{"compound": "InGaZnO4 in a low-density amorphous state at 5.53 g/cm³", "system": "O atom (bonded to 1 In and 2 Ga; 2.97 Å from the defect) at an O vacancy holding one H (charge -1; as H on metal; the missing O was bonded to 2 In and 1 Ga; nearest metals Ga at 2.0 Å, In at 2.6 Å, In at 2.9 Å, Ga at 2.9 Å and Zn at 3.3 Å)", "method": "HSE06 on r²SCAN geometries", "remark": "such values missed their lab check; a learned potential made the glass; metals trap two of the electrons, and in HSE06 such forms are almost never as stable as charge +1", "quadrupole coupling C_Q of ¹⁷O [MHz]": 5.11}